{"compound": "monoclinic hafnium dioxide", "space_group": "P2₁/c", "system": "Ca_Hf-Sn_Hf associate, charge -1, spin 1/2, about C1 symmetry, nucleus: O with 1 O at 2.16 Å and 3 Hf at 2.16 to 2.18 Å, 2.16 Å from the atom with the most spin", "method": "r2SCAN on HSE06 geometries", "remark": "this charge is never the stable one; in a test radical the isotropic part was over 25% off the all-electron value", "isotropic ¹⁷O hyperfine coupling a [MHz]": -92.2, "axial ¹⁷O hyperfine coupling b (A∥ = a + 2b) [MHz]": -77.4}
{"compound": "sapphire (aluminium oxide)", "system": "Y_Al-Y_Al associate, charge +2, spin 1, about C1 symmetry, nucleus: O with 3 Al at 1.89 to 2.01 Å and 1 Y at 2.52 Å, 7.33 Å from the atom with the most spin", "method": "DD-PBE0 on HSE06 geometries", "isotropic ¹⁷O hyperfine coupling a [MHz]": -27.0, "axial ¹⁷O hyperfine coupling b (A∥ = a + 2b) [MHz]": -51.8, "quadrupole coupling eQVzz/h of ¹⁷O [MHz]": -11.0, "net spin on the atom (in its Voronoi cell) [electrons]": 0.647}
{"compound": "monoclinic ZrO2", "space_group": "P21/c", "system": "Ge on Zr's site next to Ti on Zr's site, charge +1, spin 1/2, about C1 symmetry, nucleus: O with 1 Ti at 1.91 Å and 2 Zr at 2.11 to 2.14 Å, 2.57 Å from the atom with the most spin", "method": "r2SCAN on HSE06 geometries", "remark": "a lower, rearranged state exists; in a test radical the isotropic part was over 25% off the all-electron value", "isotropic ¹⁷O hyperfine coupling a [MHz]": -4.84, "axial ¹⁷O hyperfine coupling b (A∥ = a + 2b) [MHz]": -3.80}
{"compound": "ordered Hf₀.₅Zr₀.₅O₂", "space_group": "Pc", "system": "C_O-Sr_Hf associate, polar orthorhombic phase, Hf and Zr in alternate (001) planes, charge -1, spin 1/2, on the O site with 2 Hf and 1 Zr at a mean 2.11 Å, about C1 symmetry, nucleus: O with 2 Hf at 2.13 to 2.28 Å and 2 Zr at 2.18 to 2.20 Å, 2.62 Å from the atom with the most spin", "method": "r2SCAN on HSE06 geometries", "remark": "in a test radical the isotropic part was over 25% off the all-electron value", "isotropic ¹⁷O hyperfine coupling a [MHz]": -15.9, "axial ¹⁷O hyperfine coupling b (A∥ = a + 2b) [MHz]": -4.68}
{"compound": "beta-Ga2O3", "space_group": "C2/m", "system": "Fe on Ga's site next to Si on Ga's site, charge +1, spin 5/2, on the Ga site with 4 O at a mean 1.84 Å and the Ga site with 6 O at a mean 2.00 Å, about Cs symmetry, nucleus: O with 3 Ga at 1.87 to 2.09 Å and 1 Fe at 2.12 Å, 2.12 Å from the atom with the most spin, mean of 2 alike", "method": "r2SCAN on HSE06 geometries", "remark": "in a test radical the isotropic part was over 25% off the all-electron value", "isotropic ¹⁷O hyperfine coupling a [MHz]": -10.9, "axial ¹⁷O hyperfine coupling b (A∥ = a + 2b) [MHz]": -2.65}
{"compound": "A-type lanthanum(III) oxide", "system": "Hf_La-V_O associate, charge -3, spin 1, on the O site with 4 La at a mean 2.39 Å, about Cs symmetry, nucleus: O with 4 La at 2.35 to 2.48 Å, 5.91 Å from the atom with the most spin", "method": "PBEsol on HSE06 geometries", "remark": "the ground state is unsure", "isotropic ¹⁷O hyperfine coupling a [MHz]": -2.79, "axial ¹⁷O hyperfine coupling b (A∥ = a + 2b) [MHz]": -0.22, "quadrupole coupling eQVzz/h of ¹⁷O [MHz]": -0.73, "net spin on the atom (in its Voronoi cell) [electrons]": 0.005}
{"compound": "ZrSiO4", "space_group": "I41/amd", "system": "P on Si's site, charge 0, spin 1/2, about Cs symmetry, nucleus: O with 1 Si at 1.61 Å and 2 Zr at 2.19 to 2.21 Å, 2.21 Å from the atom with the most spin, mean of 2 alike", "method": "PBEsol on HSE06 geometries", "remark": "this charge is never the stable one; not a gapped ground state in this method", "isotropic ¹⁷O hyperfine coupling a [MHz]": 4.93, "axial ¹⁷O hyperfine coupling b (A∥ = a + 2b) [MHz]": -0.85, "net spin on the atom (in its Voronoi cell) [electrons]": 0.025}
{"compound": "magnesia (MgO)", "space_group": "Fm3̄m", "system": "Ga_Mg-Li_Mg associate, charge +1, spin 1/2, about Cs symmetry, nucleus: O with 6 Mg at 2.07 to 2.13 Å, 2.94 Å from the atom with the most spin, mean of 2 alike", "method": "PBEsol on HSE06 geometries", "remark": "HSE06, which gave the structure, may spread the hole too far", "isotropic ¹⁷O hyperfine coupling a [MHz]": -0.69, "axial ¹⁷O hyperfine coupling b (A∥ = a + 2b) [MHz]": -5.00, "quadrupole coupling eQVzz/h of ¹⁷O [MHz]": -0.61, "net spin on the atom (in its Voronoi cell) [electrons]": 0.031}